First-principles data

Task: estimate the r²SCAN+rVV10 result for an S atom (bonded to 3 O and C) of intact adsorbed MeSO3H on clean Cu(111) (surface coverage 1.14 nm⁻²).
Answer: shortest bond length S-O 1.42 Å, longest bond length S-O 1.58 Å, bond length S-C 1.76 Å and height above the adsorbate-free surface's top heavy atom 3.4 Å

Q: What does r²SCAN+rVV10 give for an S atom (in O2S; bonded to 2 O, and to Si of the surface) of reacted SO2 (inserted into a surface Si-Si bond) on (2×1)-reconstructed Si(100) surface with each dimer atom capped by one H (surface coverage 0.85 nm⁻²) (remark: other products may be lower)?
A: The shortest bond length S-O is 1.47 Å, the longest bond length S-O is 1.66 Å, the bond length S-Si (to the surface) is 2.29 Å and the height above the adsorbate-free surface's top heavy atom is 1.8 Å.

Q: What does r²SCAN+rVV10 give for an S atom (in CH3O3S; bonded to 3 O and C) of reacted MeSO3H (split into CH3O3S (on Al) and H (on O)) on am-Al2O3 with a surface OH concentration of 7.2 per nm² (surface coverage 0.90 nm⁻²) (remark: one small patch, and a learned potential made the glass; the surface is metastable, as it has a lower form; other products may be lower)?
A: The shortest bond length S-O is 1.45 Å, the longest bond length S-O is 1.49 Å, the bond length S-C is 1.76 Å and the height above the adsorbate-free surface's top heavy atom is 1.0 Å.